According to r2SCAN+rVV10, hexafluoroacetylacetone (enol) adsorbed on AlN(0001), with NH2 on three in four of the top Al atoms and NH3 on the rest (coverage 1.00 per nm², intact) (remark: the slab has an unscreened polarization field; at best metastable, as a reacted form is lower in r2SCAN+rVV10) has a total Bader charge summed over the adsorbate atoms, net of nuclear charge of -0.07 e and an adsorption-induced vacuum level shift of 0.27 eV. At the r2SCAN+rVV10 level, AsH3 adsorbed on bare Ru(0001) (coverage 0.99 per nm², intact) (remark: at best metastable, as a reacted form is lower in r2SCAN+rVV10) shows a total Bader charge summed over the adsorbate atoms, net of nuclear charge of 0.17 e and a change in work function on adsorption (ΔΦ) of -0.65 eV. At the rev-vdW-DF2 level, SiH adsorbed on Rh(111) precovered with 7.9 CO per nm² (1.01 nm² cell) shows a q_Bader(ads) of 1.07 e, a ΔΦ_ads of -0.57 eV and a harmonic ν_max of the adsorbate of 2156 1/cm. At the r2SCAN+rVV10 level, S atom adsorbed on bare RuAl(110) (adsorbate density 1.00 nm^-2) shows a total Bader charge summed over the adsorbate atoms, net of nuclear charge of -0.79 e, a change in work function on adsorption (ΔΦ) of 0.12 eV and an adsorbate spin magnetic moment from Hirshfeld partitioning (absolute value) of 0.00 μ_B. According to r2SCAN+rVV10, MoO2Cl2 adsorbed on hydroxylated monoclinic HfO2(-111), with 2.3 terminal OH and 2.3 bridging OH per nm² (coverage 0.76 per nm², intact) has a total Bader charge summed over the adsorbate atoms, net of nuclear charge of -0.19 e and an adsorption-induced vacuum level shift of 0.50 eV. At the r2SCAN+rVV10 level, HF on a fluorinated rutile GeO2(110) slab with 5.6 terminal and 5.6 bridging F per square nanometre (0.93 intact molecules per nm²) shows a total Bader charge summed over the adsorbate atoms, net of nuclear charge of 0.00 e and an adsorption-induced vacuum level shift of 0.20 eV. At the rev-vdW-DF2 level, Mo(cyclo[C(CHCH3)CHCHCHCHCH])(PhEt) adsorbed on Mo(111) (PhEt: ethylbenzene) shows a q_Bader(ads) of -1.97 e, an adsorption-induced work function change at a coverage of one adsorbate per 1.55 nm² of -0.79 eV and a harmonic ν_max of the adsorbate of 3091 1/cm. At the rev-vdW-DF2 level, SiH3SiHSiH3 on the Si-terminated TiSi2(111) slab (Strukturbericht C54, initial Cl adatom density 10.3 per nm²) (lateral cell area: 1.36 nm²) (remark: the surface itself rearranges; the layer rearranges into a higher form than its reference, and a lower one may exist; an adsorbed state may be short-lived; the layer has a lower arrangement that the search missed; may include a further rebuilding of the surface) shows a q_Bader(ads) of 0.14 e, a ΔΦ_ads of -0.11 eV and a harmonic ν_max of the adsorbate of 2192 1/cm. At the r2SCAN+rVV10 level, (benzene)(1,3-cyclohexadiene)ruthenium adsorbed on diamond(100)-(2×1), with one H on each dimer atom (coverage 0.99 per nm², intact) shows a total Bader charge summed over the adsorbate atoms, net of nuclear charge of -0.01 e and an adsorption-induced vacuum level shift of -0.14 eV. According to r2SCAN+rVV10, OH adsorbed on bare α-Al2O3(0001) (coverage 0.73 per nm², intact) has a total Bader charge summed over the adsorbate atoms, net of nuclear charge of -0.73 e, an adsorption-induced vacuum level shift of 0.24 eV and an adsorbate spin magnetic moment from Hirshfeld partitioning (absolute value) of 0.16 μ_B. At the r2SCAN+rVV10 level, SiMe3Cl adsorbed on α-cristobalite SiO2(101) with 4.9 Si-CH3 per nm² (0.61 intact molecules per nm²) shows a total Bader charge summed over the adsorbate atoms, net of nuclear charge of 0.01 e and an adsorption-induced vacuum level shift of 0.00 eV. At the rev-vdW-DF2 level, Sc(CH3C(CH2)CH3)Cp2 adsorbed on Al/Sc-terminated Al3Sc(111) (remark: some starts fell apart, so it may be short-lived) shows a q_Bader(ads) of 0.32 e, an adsorption-induced work function change at a coverage of one adsorbate per 2.03 nm² of -0.81 eV and a harmonic ν_max of the adsorbate of 3153 1/cm. According to rev-vdW-DF2, the CH3CH adsorbate on the mixed molybdenum/nitrogen termination of beta-Mo2N(001) has a q_Bader(ads) of -0.79 e, an adsorption-induced work function change at a coverage of one adsorbate per 1.08 nm² of -0.31 eV and a harmonic ν_max of the adsorbate of 2963 1/cm. According to rev-vdW-DF2, Ta((CH3)3CN)(N(CH3)2)(NH2) adsorbed on N-terminated ε-TaN(10-11) has a q_Bader(ads) of -0.27 e, an adsorption-induced work function change at a coverage of one adsorbate per 1.96 nm² of -0.70 eV and a harmonic ν_max of the adsorbate of 3458 1/cm. At the rev-vdW-DF2 level, CF2C(O)CHC(CF3)O on Cu(111) shows a q_Bader(ads) of -1.08 e, an adsorption-induced work function change at a coverage of one adsorbate per 1.41 nm² of 0.40 eV and a harmonic ν_max of the adsorbate of 3099 1/cm. According to rev-vdW-DF2, Si-precovered Ir(111) (16.5 Si per nm²) with adsorbed IrCl (lateral cell area: 1.03 nm²) (remark: the surface itself rearranges; the layer rearranges into a lower form than its reference; an adsorbed state may be short-lived; the layer is metastable) has a q_Bader(ads) of -1.69 e, a ΔΦ_ads of 0.49 eV and a harmonic ν_max of the adsorbate of 358 1/cm.